First-principles data

Formula, Space group, System, Functional, Remark, Surface energy γ [J/m^2]
marcasite-type RuTe2, Pnnm, "(010) surface, 16.0 Å film", DFT (PBE), doubtful: it includes the strain energy of another functional's geometry, 0.94
CaF2-type NiSi2 (111) surface, -, 15.6 Å thick film, SevenNet-0 (machine-learned potential), -, 0.77
NiLa2S4 (100) surface, I4/mmm, 7.0 Å thick film, PW91, doubtful: it includes the strain energy of another functional's geometry, 0.55
Mn2P (10-10) surface, P-62m, 20.8 Å thick film, DFT (r2SCAN), doubtful: it includes the strain energy of another functional's geometry, 1.80
ScMg2 (10-10) surface, P63/mmc, 8.3 Å thick film, PET-OMAD-S (machine-learned potential), -, 0.86
GaIn2As3 (100) surface, Imm2, 8.4 Å thick film, DFT (PBEsol), -, 0.57
TaW, Cmmm, "(100) surface, 11.3 Å film", EAM (force field), -, 2.65
PdPtW (100) surface, Imm2, 5.5 Å thick film, MACE-MPA-0 (machine-learned potential), -, 2.48